Formula & Space group & Case & Theory & Remark & Theoretical band gap [eV] \\
\hline
Ca2PdAu & - & (110) slab, roughly 10 Å in thickness, outermost Ca sites occupied by Sc & MS-B86bl & - & 0.0 \\
Zr2RhAu6 & C2/m, monoclinic & - & r2SCAN+SOC & - & 0.0 \\
La5Ag3 & P4/mmm, tetragonal & - & HSEsol & - & 0.0 \\
Y2Pt2Bi & P4/mbm, tetragonal & - & DFT-PBEsol & - & 0.0 \\
ordered La4PtSeTe0.5S1.5 & C2/m, monoclinic & - & hybrid DFT (HSE06) & - & 0.0 \\
CaNiGa2(110) & Cmcm, orthorhombic & 7.4 Å thick layer & DFT (r2SCAN) & - & 0.0 \\
V4In2CN & P-3m1 & (10-10) surface, 12.9 Å film & DFT-PBEsol & - & 0.0 \\
LuPo & Fm-3m & (110) surface, 8.7 Å film & hybrid DFT (HSE06) & - & 0.0 \\
Cr2Rh5 & - & (001) film, about 10 Å thick ({11-23} on the underlying hexagonal axes), with Ir for the outermost Rh & DFT (r2SCAN) & doubtful & 0.0 \\
HfW2RuO8(010) & Cmm2, orthorhombic & 3.4 Å thick layer & hybrid DFT (HSE06) & - & 1.1 \\
FeCoNi2 & P-3m1 & - & DFT (LDA) & - & 0.0 \\
ZrSnS2Se2 & Pmn2_1, orthorhombic & atomically thin sheet, 2 ML & DFT-PBEsol & doubtful: the gap is so narrow that the bands may be crossed or inverted & 0.1 \\
Ta3Nb4Mn & P4/mmm & - & DFT-PBEsol & - & 0.0 \\
Ba3Au & R-3m & - & hybrid DFT (HSE06) & - & 0.0 \\
MnCoSn4(100) & I422, tetragonal & 12.9 Å thick layer & hybrid DFT (HSE06) & - & 0.0 \\
CaMgSb2 & - & (100) film, about 9 Å thick ({100} on the underlying tetragonal axes), with Li for the outermost Mg & DFT-PBEsol & - & 0.0 \\